Calculated properties

We ran r2SCAN+rVV10 on a C atom (bonded to 2 O and C, and to Mo of the surface) of intact adsorbed CF3COOH on pristine Mo(110) (adsorbed at a surface density of 0.89 × 10¹⁴ per cm²) and found that its shortest C-O bond distance is 1.41 Å, its C-O bond length (max) is 1.46 Å, its C-C bond distance is 1.52 Å, its r(C_ads–Mo_surf) is 2.21 Å and its vertical distance above the highest heavy atom of the adsorbate-free surface is 1.9 Å.
We ran LDA on TiO2:La (rutile, 2 La_Ti + 1 V_O in 8 f.u.) (0% biaxially strained (001) film, most favorable arrangement found, P1 structure, a ≤ b in the ideal rutile setting) (remark: not checked against measurements; the rutile cell is partly reconstructed) and found that its unit-cell dimension a is 4.974 Å, its cell length b is 5.042 Å, its c lattice parameter is 3.060 Å, its V per formula unit is 37.31 Å^3 and its largest cell-angle deviation Δθ_max from 90° is 12.3 deg.
When the reaction Rh(CH2CHCHCH2)(Cp)* → Rh(CH2CHCHCH2)* + (Cp)* on Rh(211) is calculated with optB88-vdW//rev-vdW-DF2 (remark: the same calculation in rev-vdW-DF2 missed its lab check; no saddle, and the path may rise further), the barrier along the proposed path, relative to the adsorbed reactant is 0.11 eV and the apparent barrier along the proposed path, referenced to the gas-phase reactant is -3.68 eV.
When an O atom (bonded to 3 In at 2.13 to 2.20 Å) in a-In-Zn-O (cation ratio In:Zn = 5:1) (quenched, defect-free, sample ID 1) is calculated with HSE06 on r2SCAN geometries (remark: such values missed their lab check; a learned potential made the glass), the oxygen-17 quadrupolar coupling C_Q is 2.22 MHz.
We ran LAK on r2SCAN geometries on a Ga atom (bonded to 5 O; 3.76 Å from the defect) at interstitial H (charge -1; as H on metal; nearest metals Ga at 1.6 Å, Ga at 2.5 Å, Ga at 2.6 Å, Ga at 2.8 Å and Ga at 3.7 Å) in amorphous form of Ga2O3 (remark: such values missed their lab check; a learned potential made the glass; usually not the lowest form at this charge; includes a lasting rearrangement of the glass) and found that its ⁷¹Ga quadrupolar coupling constant C_Q is 8.4 MHz.
When GaN (hexagonal, P63mc) with 6.25% Mg occupancy on the Ga site (2.7×10²¹ cm⁻³) (without spin-orbit coupling, periodic arrangement of neutral dopant atoms, undoped bulk r2SCAN cell dimensions) is calculated with r2SCAN (remark: not checked against measurements), the VBM shift upon doping, with host-core alignment is 0.102 eV, the VBM spectral weight is 82 %, the Mg character of the VBM is 1.1 %, the minority-spin VBM minus majority-spin VBM is 0.116 eV, the CBM shift upon doping, with host-core alignment is 0.181 eV and the Bloch spectral weight of the CB edge is 97 %.
We ran HSE06+rVV10 on r2SCAN+rVV10 geometries on single Pd atom on free-standing ML 1T-ZrS2 with a top-bottom S vacancy pair at the shortest possible separation (remark: the same calculation in r2SCAN+rVV10 missed its lab check; the empty opening is metastable) and found that its binding energy at the most stable site, relative to the free atom (positive = bound) is 4.33 eV, its saddle-point energy for permeation relative to the free atom is -3.27 eV, its energy relative to an adatom on the pristine sheet at its deepest site is -0.83 eV and its energy difference between the penetration transition state and an adatom on the pristine sheet, positive if the transition state is higher is 0.23 eV.
We ran r2SCAN ΔSCF on r2SCAN+rVV10 geometries on a surface In atom (bonded to 3 O, and to C of the adsorbate; 0.6 Å below the adsorbate-free surface's top heavy atom) beside reacted InEt3 (split into C4H10In (on O) and C2H5 (on In)) on clean surface of InGaZnO4 in the amorphous phase (adsorbed at a surface density of 0.86 × 10¹⁴ per cm²) (remark: its lab check passed, but had no case like this; one small patch, and a learned potential made the glass; its calibration, in a metal, may not carry over; other products may be lower) and found that its In 3d5/2 core-level binding energy (CLBE, from the surface's pre-adsorption vacuum level, aligned to one measured peak) is 450.36 eV.
When an O atom (in C6H18HfN3O3; bonded to H and O; donating an H bond to O) of the adsorbed product of the step O-Hf(NMe2)3* + O3 → O-Hf(NMe2)2(NMeCH2-OOOH)* (earlier: Hf(NMe2)4 binds at O-H and loses NMe2 as HNMe2) on hydroxyl-covered monoclinic HfO2(-111) with OH densities of 2.3 nm⁻² (terminal) and 2.3 nm⁻² (bridging) (adsorbed at a surface density of 0.76 × 10¹⁴ per cm²) is calculated with r2SCAN ΔSCF on r2SCAN+rVV10 geometries (remark: not checked against measurements; the product may have lower forms), the initial-state part of the O 1s XPS chemical shift relative to oxygen bonded to one neighboring oxygen in O3 vapor is -1.15 eV.
When the band of the rock of NH2 bonded to Ga (mixed with the wag of NH2 bonded to Ga; the 2nd highest in wavenumber of 3 such; 4 modes per cell) on GaN(0001), with NH2 on three in four of the top Ga atoms and NH3 on the rest (1.0 nm² cell) is calculated with r2SCAN+rVV10 (remark: the slab has an unscreened polarization field), the harmonic wavenumber of the lowest mode in the band is 823 cm-1, the ω_harm (highest mode of the band) is 859 cm-1, the harmonic IR band position for out-of-plane polarization is 845 cm-1 and the band position (harmonic, electric vector parallel to the surface) is 823 cm-1.
We ran r2SCAN+rVV10 on the (0001) surface of α-Al2O3 with 2.9 HCl per nm² adsorbed on the clean surface (1.37 nm^2 surface supercell) and found that its mean QTAIM (Bader) atomic charge in the starting surface, surface Al subsequently bonded to 1 added Cl is 2.55 e, its avg. Bader partial charge, surface Al carrying 1 added Cl, after modification is 2.56 e, its average backbond length to O before the modification for surface Al bound to 1 of the added Cl (intact backbonds only) is 1.687 Å and its mean bond distance from surface Al carrying 1 added Cl to its back-bonded O neighbors, intact bonds, after modification is 1.786 Å.
When the N-on-S substitutional defect in unsupported monolayer 2H-WS2 subjected to 2% equibiaxial compression is calculated with r2SCAN+rVV10 with spin–orbit coupling (remark: such values missed their lab check), the ε(0/-) − E_v is 0.58 eV, the E_c − ε(0/-) is 1.19 eV and the vacuum-aligned ε(0/-1) is -5.08 eV.
We ran r2SCAN on chlorine incorporated in place of oxygen in an amorphous oxide of In, Ga and Zn in the atomic ratio 1:1:4 (charge +1, as a chloride ion, with Cl bonded to Ga at 2.50 Å, Zn at 2.60 Å, In at 2.63 Å, Zn at 2.70 Å) (remark: a learned potential made the glass) and found that its highest harmonic vibrational frequency of the defect atoms (host fixed) is 231 cm-1 and its QTAIM charge of that Cl atom is -0.67 e.
When the K-In compound KIn4 in I4/mmm (r2SCAN-optimized geometry) is calculated with PBEsol, the ρ₀λ product along a (constant mean free path approximation) is 17.3 ×10⁻¹⁶ Ω m², the resistivity–mean free path product for transport along c, constant-λ approximation is 45.2 ×10⁻¹⁶ Ω m² and the ρλ (constant λ, from direction-averaged σ) is 21.8 ×10⁻¹⁶ Ω m².
We ran rev-vdW-DF2 on r2SCAN+rVV10 geometries on one Cl2 molecule in OSG network (SiCOH) of composition Si27C18O45H54 with 1.5 silicon atoms per CH3 group (single-cell bottleneck, center-to-nearest-atom distance 1.81 Å in the pristine glass, closest approach 2.61 Å between Cl and H) (remark: not checked against measurements; the glass is a bond-switching model; for the intact gas, which may also react with the glass; a lower path may be missing; the top is approximate, as no saddle converged) and found that its permeation activation energy E_P (maximum along the most favorable pathway through the glass, measured from the free gas) is 0.79 eV and its energy barrier for diffusion along the easiest path through the glass (highest point minus lowest-energy site) is 1.03 eV.
When NbCl5 adsorbate on a clean TiN(100) substrate (adsorbed as the whole molecule, 0.86 per square nanometre) is calculated with rev-vdW-DF2, the shortest Cl-Ti bond length between adsorbate and surface is 2.45 Å.
We ran r2SCAN on amorphous indium zinc oxide (In:Zn = 2:1 in atomic ratio) with interstitial hydrogen (charge +1, hydroxyl O bonded to In at 2.25, 2.29 and 2.32 Å, next O at 2.13 Å from H) (remark: a learned potential made the glass; this method's wavenumbers just missed their lab check) and found that its harmonic wavenumber of the O–H stretching mode is 3618 cm-1, its bond length d(O-H) is 0.971 Å and its Bader charge on H is 0.58 e.
When the recoil ejection of CuBr from the surface of initially clean Cu(111) with 1.5 Br atoms added per nm² (kick along the outward normal to the group CuBr as a whole with ligands that it shared with its neighbours, which has 9 Cu-Cu and 2 Br-Cu bonds to the surface and whose Cu lies 2.02 Å below the highest atom, 0.66 nm² cell at 0 K, one trajectory after a recoil of 5.29 eV) is calculated with r2SCAN molecular dynamics, the CuBr kinetic energy perpendicular to the surface at 21.85 fs is 4.64 eV, the CuBr kinetic energy perpendicular to the surface at 43.33 fs is 3.80 eV, the CuBr kinetic energy perpendicular to the surface at 65.67 fs is 2.99 eV, the CuBr kinetic energy perpendicular to the surface at 90.84 fs is 2.22 eV, the CuBr kinetic energy perpendicular to the surface at 120.77 fs is 1.55 eV and the CuBr kinetic energy perpendicular to the surface at 163.38 fs is 0.91 eV.
When Cl on O's site in amorphous Ga-Zn oxide (Ga:Zn = 1:1) (at an O site originally bonded to Ga at 1.84 Å, Ga at 1.86 Å, Zn at 1.94 Å) is calculated with DD-PBE0 (remark: a learned potential made the glass; not checked against measurements; one site in one model; includes a lasting rearrangement of the glass), the E_c − ε(+/-) is 0.29 eV.
We ran r2SCAN+rVV10 on one Ne atom in amorphous SiO2 network (at rest in the deepest energy well of a single cell, centered 3.07 Å from the closest atom of the undisturbed matrix, with a closest contact of 3.09 Å between Ne and O) (remark: a learned potential made the glass) and found that its highest harmonic vibrational wavenumber of the guest in the rigid glass is 60 cm-1, its 2nd highest harmonic frequency of the guest (host atoms fixed) is 40 cm-1 and its harmonic vibrational frequency of the guest's 3rd highest mode with the glass atoms frozen is 30 cm-1.
We ran HSE06 on phosphorus substituting for zinc (P(Zn)) in zincite (zinc oxide) (lowest-energy structure taken separately for each charge) (remark: not checked against measurements) and found that its slope of defect formation energy vs. (001) biaxial tensile strain, charge state +3, Fermi level at VBM is -153 meV/% and its formation energy change per unit tensile strain under [100] uniaxial stress, q = +3, E_F at the valence band maximum is -43 meV/%.
We ran PBEsol on titanium on the Al sublattice at the Σ5 (210)[001] symmetric tilt grain boundary in L1₂-ordered Al3Sc (solute coverage of 0.89 nm⁻²) (remark: not checked against measurements) and found that its segregation energy relative to the equivalent site in bulk Al3Sc (negative if bound), most stable site is -0.52 eV.
When SnS-structured monolayer GeS (initially polar structure relaxed at +2% armchair strain and fixed zigzag cell length) is calculated with LDA (remark: not checked against measurements), the armchair component of the 2D stress (tension taken as positive) is 0.55 N/m and the zigzag component of the 2D stress (tension taken as positive) is 0.58 N/m.
When the Au⁺ + NH3 + 2e⁻ product channel in the electron ionization of gas-phase Au(NH3) is calculated with CCSD(T)//ωB97X-D3(BJ) (remark: not checked against measurements), the E_th (thermochemical, 0 K) is 9.68 eV.
When the CCl2CCl + Cl channel of gas-phase C2Cl4 dissociation (parent molecule: tetrachloroethylene) is calculated with CCSD(T)//ωB97X-D3(BJ) (remark: not checked against measurements), the bond strength (BDE, 0 K) is 3.79 eV.
When the gas-phase dissociation HfCl2(NMe2)2 → HfCl(NMe2)2 + Cl is calculated with B2GP-PLYP-D3(BJ)//ωB97X-D3(BJ) (remark: not checked against measurements), the bond strength (BDE, 0 K) is 5.53 eV.
When a C atom (bonded to H, N and 2 C; one of 2 alike) of gaseous diisopropylamine (HNiPr2) (isolated molecule) is calculated with r2SCAN on r2SCAN+rVV10 geometries, the initial-state Bader charge of C (no core hole) is 0.41 e and the Bader charge on C in the core-hole state, including the charge of the hole is -0.75 e.
When the dissociation of adsorbed B2 to 2 adsorbed B atoms on the Si termination of PtSi(011) (cell with b < a < c) is calculated with harmonic transition-state theory on optB88-vdW//rev-vdW-DF2 (remark: the same calculation in rev-vdW-DF2 missed its lab check on barriers; the saddle has no imaginary mode on a rigid slab; the barrier may be too low, as DFT didn't follow the whole path), the decadic logarithm of the forward rate coefficient in s⁻¹ at 200 °C is -1.6, the decadic logarithm of the forward rate coefficient in s⁻¹ at 300 °C is 0.9, the decadic logarithm of the forward rate coefficient in s⁻¹ at 400 °C is 2.6 and the log10 of the reverse reaction rate per site in s⁻¹ at unit coverages and 300 °C is 7.0.
When silicon substituting for gallium (Si(Ga)) in zinc-blende gallium arsenide (q = +1, point group T_d) is calculated with r2SCAN, the mean Si–As distance over 4 neighbors of the defect Si atom in a 64-site cell with one k-point is 2.396 Å and the total magnetic moment (spin contribution) is 0 Bohr magnetons.
We ran PBEsol on oxygen substituting for phosphorus (O(P)) in zinc-blende boron phosphide (charge state q = 0, spin S = 1/2) (remark: from a small supercell, whose images affect the defect strongly) and found that its oxygen–boron distance for the 3 closest boron neighbors is 1.64 Å, its harmonic oxygen–boron stretch constant for the 3 closest boron atoms is 2.2 eV/Å², its separation between oxygen and its 4th closest neighboring boron atom is 2.65 Å and its bond-stretching force constant k between O and its 4th closest B atom is 0.2 eV/Å².
We ran RPBE//rev-vdW-DF2 on the H-transfer step from adsorbed CH3CH2NHCH3 to the Ru(0001) surface, CH3CH2NHCH3* → CH3CHNHCH3* + H* and found that its transition-state energy relative to the adsorbed reactant is 0.67 eV and its apparent activation energy relative to the gas-phase reactant is 0.42 eV.
We ran r2SCAN on r2SCAN+rVV10 geometries on the reaction Si-O + NH3 → Si-NH2 + H-O of one molecule with one Si-O bond in organosilicate glass (SiCOH) with one methyl group to three Si (modelled as Si30C10O55H30) (at one 1.62 Å bond picked for a low transition state, with the attacked Si bonded to 4 O, and the leaving O to 2 Si at an angle of 122° to the bond) (remark: not checked against measurements; the glass is a bond-switching model; the starting state may be no true minimum) and found that its initial-state energy (molecule next to the bond) referenced to the free gas and the bare glass is -0.24 eV.